Computed values

Within PET-MAD-S 1.6 (machine-learned potential), InGaF$_{6}$ in R$\bar{3}$ (remark: without LO-TO splitting) is found to have a maximum zone-center phonon frequency (no LO-TO splitting) of 618 cm-1.
Within r²SCAN, the La$_{3}$N$_{2}$S (11$\bar{2}$0) surface in P$\bar{3}$m1 (t$_{film}$ = 3.8 Å) is found to have a DOS within ~0.2 eV of E$_{F}$ of 0.626 states/eV per atom.